Computed values

crystal & case & theory & remark & ICOHP(Cl-Ge), mean for added Cl bonded to 1 Ge [eV] & average Cl–Ge ICOBI of added Cl atoms coordinated to 1 Ge \\
\hline
Ge(100)-(2×1), with one H on each dimer atom, after adsorbing 0.8 HCl per nm² & 1.28 nm² cell & r²SCAN+rVV10 & a rebuilt layer, which a real surface needn't reach; from a provisional projection & -6.03 & 0.85 \\